First-principles data

crystal  symmetry  case  theory  result
W₂Ru₅Ni  Amm2, #38  +2% (001) biaxial strain  DFT (r2SCAN)  largest Ni–ligand distance in the first coordination shell 2.775 Å; out-of-plane strain ε⊥ for the (001) orientation -1.472 %
IrCo₃Ni  Imm2, #44  -2% (010) biaxial strain  DFT-PBEsol  largest Ni–ligand distance in the first coordination shell 2.503 Å; out-of-plane strain ε⊥ for the (010) orientation 2.169 %
Ti₄CoNiAl₅  Pm, #6  -3% (010) biaxial strain  DFT (r2SCAN)  largest Ni–ligand distance in the first coordination shell 2.548 Å; out-of-plane strain ε⊥ for the (010) orientation 2.708 %
MnNi2  P21/m  -3% uniaxial strain along [100]  DFT-PBEsol  largest Ni–ligand distance in the first coordination shell 2.502 Å; average transverse strain 0.757 %
Ni3B2  Immm  -2% uniaxial strain along [001]  DFT (r2SCAN)  largest Ni–ligand distance in the first coordination shell 2.762 Å; average transverse strain 0.604 %
Li₂InNiF₈  Cmmm, #65  external pressure of 3 GPa  hybrid DFT (HSE06)  largest Ni–ligand distance in the first coordination shell 1.922 Å; volumetric strain -4.291 %
Sc7Ni2Te2  Imm2  +1.5% uniaxial strain along [100]  DFT (r2SCAN)  largest Ni–ligand distance in the first coordination shell 3.015 Å; average transverse strain -0.470 %
Co₂PtNi  Amm2, #38  -1.5% (100) biaxial strain  DFT-PBEsol  largest Ni–ligand distance in the first coordination shell 2.605 Å